DFT results

Ge5 S1 Te4 (010) (No. 8), d_slab = 4.1 Å
functional: HSE06@PBE
electron affinity: 3.80 eV

Ge3SSeTe (P3m1), (11-20) surface, 4.0 Å film
functional: WC
calculated smallest direct gap: 1.064 eV

Ge1 Mn3 (No. 194)
functional: DFT (PBEsol)
net moment: 1.09 μB/atom
lab value: Ge1 Mn3 (D0_22, I4/mmm): saturation moment per atom 0.23 μB (298 K, composition Mn3.4Ge)

Al1 In1 S3 (No. 9)
functional: PET-OMAD-S (machine-learned potential)
bulk modulus: 26 GPa